First-principles data

NaLuO2 (I41/amd), on the lattice of NaYO2 / HSE06+BSE / refractive index at 589 nm with excitons: 2.013
B19 TiAu (Pmma), -2% biaxial strain in the (100) plane / PBEsol (remark: without LO-TO splitting) / highest zone-center phonon: 252 cm-1
Al5N3PAs (Imm2) / vdW-DF-cx (remark: doubtful: it includes the strain energy of another functional's geometry) / formation energy: -0.94 eV/atom
Sc-Rh-Ag compound Sc3Rh2Ag (P4/mmm, No. 123) / r2SCAN / Drude plasma energy (mean over directions): 4.693 eV / Drude plasma energy (in the basal plane): 4.391 eV / Drude plasma energy (along c): 5.246 eV / resistivity times mean free path, ρλ (mean over directions): 13.01 10⁻¹⁶ Ω m² / resistivity times mean free path, ρλ (in the basal plane): 14.29 10⁻¹⁶ Ω m² / resistivity times mean free path, ρλ (along c): 11.04 10⁻¹⁶ Ω m²